Computed values

- bare Mo(110), 1-octanethiol adsorbed, 1.54 nm² cell: optB88-vdW//r2SCAN+rVV10 (remark: not checked against measurements) adsorption energy for molecular (undissociated) adsorption, negative if favorable -2.32 eV
- TiN(111) capped by 1 ML O in the next-layer N positions, with one in three O bearing H, H2 adsorbed, lateral cell area: 0.93 nm²: RPBE//r2SCAN+rVV10 (remark: not checked against measurements) adsorption energy for molecular (undissociated) adsorption, negative if favorable 0.00 eV
- amorphous SiO₂ surface with 4.1 F atoms per nm², aniline adsorbed, lateral cell area: 1.45 nm²: r2SCAN+rVV10 (remark: not checked against measurements; one patch of a glass that a learned potential made; the slab has a lower form) adsorption energy for molecular (undissociated) adsorption, negative if favorable -0.70 eV
- amorphous Al2O3 with 7.2 OH per nm², Mo(CO)6 adsorbed on a full inhibitor layer of benzotriazole (bound by benzotriazole + OH* → C6H4N3* + H2O; 3.6 per nm²), less one molecule per cell,, 1.11 nm² cell: ωB97M-V//r2SCAN+rVV10 (remark: not checked against measurements; includes a rearrangement of the surface; one patch of a glass that a learned potential made; the slab has a lower form) adsorption energy for molecular (undissociated) adsorption, negative if favorable -0.88 eV
- clean Ru(0001), bis(ethylcyclopentadienyl)ruthenium adsorbed on a full inhibitor layer of methoxytrimethylsilane (bound by SiMe3(OMe) → SiC4H11O* + ½ H2; 2.5 per nm²), lateral cell area: 1.57 nm²: r2SCAN+rVV10 (remark: not checked against measurements) adsorption energy for molecular (undissociated) adsorption, negative if favorable -0.71 eV
- a-HfO₂ with a surface OH coverage of 6.7 per nm², p-toluidine adsorbed, lateral cell area: 1.19 nm²: optB88-vdW//r2SCAN+rVV10 (remark: not checked against measurements; one patch of a glass that a learned potential made) adsorption energy for molecular (undissociated) adsorption, negative if favorable -1.57 eV
- clean W(110), tricarbonyl(1,3-cyclohexadiene)ruthenium adsorbed, lateral cell area: 1.13 nm²: RPBE//r2SCAN+rVV10 (remark: not checked against measurements) adsorption energy for molecular (undissociated) adsorption, negative if favorable -2.39 eV
- amorphous Si3N4 with 4.3 NH2 and 4.3 NH per nm², MoCl5 adsorbed on a full inhibitor layer of HCOOH (bound by HCOOH + NH2* → CHO2* + NH3; 4.3 per nm²), less one molecule per cell,, 1.16 nm² cell: HSE06-D3(BJ)//r2SCAN+rVV10 (remark: not checked against measurements; one patch of a glass that a learned potential made; the slab has a lower form) adsorption energy for molecular (undissociated) adsorption, negative if favorable -1.35 eV
- clean Cu(111), bis(cyclopentadienyl)ruthenium adsorbed on a full inhibitor layer of ethanol (bound by EtOH → C2H5O* + ½ H2; 4.7 per nm²), less one molecule per cell,, lateral cell area: 1.48 nm²: r2SCAN+rVV10 (remark: not checked against measurements) adsorption energy for molecular (undissociated) adsorption, negative if favorable -0.72 eV
- a-TiO₂ with a surface OH coverage of 4.1 per nm², tricarbonyl(trimethylenemethane)ruthenium adsorbed on a full inhibitor layer of acetylacetone (enol) (bound by Hacac + OH* → C5H7O2* + H2O; 2.0 per nm²), less one molecule per cell,, lateral cell area: 1.46 nm²: optB88-vdW//r2SCAN+rVV10 (remark: not checked against measurements; one patch of a glass that a learned potential made) adsorption energy for molecular (undissociated) adsorption, negative if favorable -0.97 eV
- clean Co(0001), bis(ethylcyclopentadienyl)ruthenium adsorbed, lateral cell area: 0.84 nm²: RPBE//r2SCAN+rVV10 (remark: not checked against measurements; a lower, reacted state exists; crowded by its periodic images) adsorption energy for molecular (undissociated) adsorption, negative if favorable 0.81 eV
- clean Pt(111), HfCl4 adsorbed, lateral cell area: 1.07 nm²: r2SCAN+rVV10 (remark: its electronic state is in doubt) adsorption energy for molecular (undissociated) adsorption, negative if favorable -2.01 eV
- clean (010) surface of orthorhombic NiSi (Pnma, b < a and b < c), HfCl4 adsorbed, lateral cell area: 1.13 nm²: r2SCAN+rVV10 (remark: not checked against measurements; includes a rearrangement of the surface; the slab has a lower form) adsorption energy for molecular (undissociated) adsorption, negative if favorable -2.23 eV
- amorphous WO3 with 4.1 OH per nm² (a model of tungsten's native oxide), MoO2Cl2 adsorbed on a full inhibitor layer of ethanol (bound by EtOH + OH* → C2H5O* + H2O; 3.4 per nm²), 1.46 nm² cell: HSE06-D3(BJ)//r2SCAN+rVV10 (remark: not checked against measurements; one patch of a glass that a learned potential made) adsorption energy for molecular (undissociated) adsorption, negative if favorable -0.89 eV
- disordered RuO₂ layer on Ru(0001), with 3.8 OH per nm² (a model of ruthenium's native oxide), acetylacetone (enol) adsorbed, lateral cell area: 1.57 nm²: RPBE//r2SCAN+rVV10 (remark: not checked against measurements; its electronic state is in doubt; one patch of a glass that a learned potential made) adsorption energy for molecular (undissociated) adsorption, negative if favorable 0.66 eV